Calculated properties

When the (10-11) face of Y<sub>4</sub>SeS<sub>2</sub> [R-3m, no. 166] (10.0 Å slab) is calculated with PET-OMat-S (machine-learned potential), the E<sub>surf</sub> is 0.90 J m⁻². We ran HISS+SOC on the (100) surface of Cu2InSn [Pmmn] (6.1 Å film) (remark: doubtful: it includes the strain energy of another functional's geometry) and found that its E<sub>surf</sub> is 0.89 J m⁻². When the (10-11) surface of Co2CuSn4 [R-3m] (10.5 Å film) is calculated with r²SCAN+rVV10, the E<sub>surf</sub> is 1.28 J m⁻². We ran DFT (r2SCAN) on the (010) surface of HfZrN2 [Pmmn] (4.5 Å film) and found that its E<sub>surf</sub> is 1.58 J m⁻². We ran hybrid DFT (HSE06) on the (001) face of CaMg<sub>2</sub>Ir [Cmcm, no. 63] (12.0 Å slab) (remark: doubtful: it includes the strain energy of another functional's geometry) and found that its E<sub>surf</sub> is 0.85 J m⁻². When the (001) face of Y<sub>3</sub>Sc<sub>2</sub> [C2/c, no. 15] (8.3 Å slab) is calculated with DFT (LDA) (remark: doubtful: it includes the strain energy of another functional's geometry), the E<sub>surf</sub> is 1.37 J m⁻². When the (100) face of LaCuZnGa<sub>2</sub> [I-4m2, no. 119] (8.5 Å slab) is calculated with DFT (r2SCAN), the E<sub>surf</sub> is 1.34 J m⁻². We ran vdW-DF-cx on the (100) face of Y<sub>2</sub>Sc<sub>3</sub>GaN<sub>6</sub> [C2/m, no. 12] (6.9 Å slab) (remark: doubtful: it includes the strain energy of another functional's geometry) and found that its E<sub>surf</sub> is 1.21 J m⁻². We ran hybrid DFT (HSE06) on the (100) face of AcZnPO [P4/nmm, no. 129] (18.3 Å slab) and found that its E<sub>surf</sub> is 0.88 J m⁻². We ran DFT (LDA) on the (001) surface of Y2C [Fd-3m] (5.1 Å film) (remark: doubtful: it includes the strain energy of another functional's geometry) and found that its E<sub>surf</sub> is 1.16 J m⁻². We ran DFT (r2SCAN) on the (100) face of KAgSe [P4/nmm, no. 129] (4.4 Å slab) and found that its E<sub>surf</sub> is 0.36 J m⁻². We ran rMS-RPBEl on the (11-20) face of hexagonal VSi<sub>2</sub> (7.6 Å slab) (remark: doubtful: it includes the strain energy of another functional's geometry) and found that its E<sub>surf</sub> is 2.31 J m⁻². We ran DFT (r2SCAN) on the (11-20) surface of Ga2Al2NP3 [P3m1] (9.2 Å film) (remark: doubtful: it includes the strain energy of another functional's geometry) and found that its E<sub>surf</sub> is 0.44 J m⁻². When the (100) face of La<sub>2</sub>SnSe<sub>5</sub> [Pbam, no. 55] (12.1 Å slab) is calculated with DFT (LDA) (remark: doubtful: it includes the strain energy of another functional's geometry), the E<sub>surf</sub> is 0.54 J m⁻². We ran hybrid DFT (HSE06) on the (100) face of YAu<sub>2</sub>Al<sub>2</sub> [I4/mmm, no. 139] (4.1 Å slab) (remark: doubtful: it includes the strain energy of another functional's geometry) and found that its E<sub>surf</sub> is 1.40 J m⁻². When the (100) face of Au<sub>2</sub>Cu<sub>2</sub>SnSb [I4mm, no. 107] (8.3 Å slab) is calculated with hybrid DFT (HSE06) (remark: doubtful: it includes the strain energy of another functional's geometry), the E<sub>surf</sub> is 0.76 J m⁻².